AlB<sub>5</sub>N<sub>6</sub> [P-62m], biaxial ε<sub>∥</sub> = +3%, (0001) plane / PET-OMAD-S+D3(BJ) (machine-learned potential) / atomic volume 10 A^3/atom
CoSBr, two-dimensional structure / LDA / avg. NN distance r<sub>NN</sub> 2.243 Å / thickness between the outermost atoms 5.329 Å / lattice parameter a 3.324 Å / b lattice parameter 4.293 Å / mean Co-site bond distance (CN = 6) 2.254 Å
MnNi2In [Fm-3m] / MACE-MPA-0 (machine-learned potential) / Hill shear modulus 39.77 GPa / VRH Young's modulus 108.1 GPa / C<sub>11</sub> 142.3 GPa / C<sub>12</sub> 121.5 GPa / C<sub>44</sub> 88.79 GPa / Poisson's ratio (Voigt–Reuss–Hill average) 0.360
Ga3AlP4 [Amm2], at 6 GPa / PBE+D3 / atomic volume 19 A^3/atom
NbTaC2 [P4/mmm], on the lattice of VTaC2 / r2SCAN / density of states within about 0.2 eV of the Fermi energy 0.292 states/eV per atom / average Fermi velocity 9.634 10⁵ m/s
anatase TiO<sub>2</sub>, biaxial ε<sub>∥</sub> = +2.4%, (001) plane / PBE / lattice parameter a 3.894 Å / c 9.405 Å / mass density 3.720 g/cc / avg. NN distance r<sub>NN</sub> 1.978 Å / d<sub>min</sub>(Ti–first shell) 1.978 Å / longest center-to-vertex distance in the Ti coordination polyhedron 1.982 Å [experiment: unstrained TiO2 (anatase, I41/amd): a = 3.79, c = 9.51 Å, density = 3.84 g/cm³ (specific gravity)]
ordered Cd<sub>0.5</sub>Hg<sub>0.5</sub>Se<sub>0.5</sub>Te<sub>0.5</sub> [P3m1], biaxial ε<sub>∥</sub> = -3%, (0001) plane / SevenNet-l3i5 (machine-learned potential) / E(ε) − E(0) 12.29 meV atom⁻¹ / half-trace of the in-plane stress tensor (compression negative) -1.998 GPa
CrMnV<sub>2</sub>O<sub>8</sub> [C2/m] / PBE / largest atomic spin magnetic moment 3.632 Bohr magnetons